DFT results

Ti2Ir3In in P4/mmm / r2SCAN / volume-normalized absorption cross section of a small nanosphere in water (400–700 nm) 10 μm²/μm³ / volume-normalized absorption cross section of a small nanosphere in water (700–1350 nm) 3.6 μm²/μm³
Sc3Nb2WC6 in C2/m / r2SCAN / volume-normalized absorption cross section of a small nanosphere in water (400–700 nm) 15 μm²/μm³ / volume-normalized absorption cross section of a small nanosphere in water (700–1350 nm) 6.4 μm²/μm³